DFT results

TiVSb (space group Pmmn) by DFT (r2SCAN) -> formation energy -0.42 eV/atom
C36 TiCr2 (space group P63/mmc) by DFT (r2SCAN) -> colour CIELAB (L*) 83, colour CIELAB (a*) 1, colour CIELAB (b*) 3, colour CIELAB (C*) 3
δ-lithium aluminate by DFT (r2SCAN) -> calculated least direct gap 7.39 eV
Ti3IrPtIn3 (space group P-6) by DFT (r2SCAN) -> electrons per atom (filled shells, In 5s) 1.1, band centre from the Fermi level (filled shells, In 5s) -6.33 eV, electrons per atom (filled shells, In 5p) 2.4, band centre from the Fermi level (filled shells, In 5p) -3.45 eV
RbSrCdCl5 (space group C2/c) by r²SCAN+rVV10 -> electron mass (along b) 0.52 m_e, electron mass (at 15° from [101]) 0.54 m_e, electron mass (at 9° from [10−1]) 0.60 m_e
Hf2TiAuC (space group P4/mmm) by DFT (r2SCAN) -> reflectance (450 nm) 54 %, reflectance (550 nm) 47 %, reflectance (633 nm) 48 %, reflectance (650 nm) 49 %
NaMgPuCl6 (space group P-31c) by r²SCAN+rVV10 -> magnetisation 0.25 T
LaV2Fe9 (space group R-3m) by DFT (r2SCAN) -> elastic constant (C11) 198 GPa, elastic constant (C12) 87.7 GPa, elastic constant (C13) 76.4 GPa, elastic constant (C33) 262 GPa, elastic constant (C44) 69.1 GPa, elastic constant (C14) 11.7 GPa
TlCeCuS3 (space group Cmcm) by DFT (r2SCAN) -> mean Bader basin volume (Tl) 30.2 Å³, mean Bader basin volume (Ce) 18.2 Å³, mean Bader basin volume (Cu) 13.2 Å³, mean Bader basin volume (S) 28.1 Å³
Mg2NiCu5 (space group P4/mmm) by DFT (r2SCAN) -> interband ε2 (3 eV) 7.0, interband ε2 (5 eV) 5.7
SbAsO4 (space group P21/m) by r²SCAN+rVV10 -> bulk over shear modulus 1.75, longitudinal sound speed 3.68 km/s, transverse sound speed 2.09 km/s, mean sound speed 2.33 km/s, Debye temperature 284 K, minimum lattice thermal conductivity 0.73 W/(m K)
K2MgVBr6 (space group P21/c) by r²SCAN+U+rVV10 -> site moments (V) 2.60 μB
KCeThTe6 (space group Amm2) by r²SCAN+rVV10 -> mean Bader charge (K) 0.81 e, mean Bader charge (Ce) 1.67 e, mean Bader charge (Th) 2.00 e, mean Bader charge (Te) -0.75 e
Sr2MnGaS5 (space group P1) by hybrid DFT (HSE06) -> calculated band gap 1.31 eV
Cs3YAc2Se6 (space group C2/m) by r²SCAN+rVV10 -> electrons per atom (filled shells, Cs 5p) 6.0, band centre from the valence band top (filled shells, Cs 5p) -7.85 eV, electrons per atom (filled shells, Y 4d) 1.7, electrons per atom (filled shells, Ac 6d) 1.8, electrons per atom (filled shells, Ac 5f) 0.5, band centre from the valence band top (filled shells, Ac 5f) -2.01 eV
YMg2Ag4Zn (space group R-3m) by DFT (r2SCAN) -> states at the Fermi level per eV per atom of its element (Y 4d) 1.33, states at the Fermi level per eV per atom of its element (Ag 4d) 0.043, states at the Fermi level per eV per atom of its element (Zn 3d) 0.005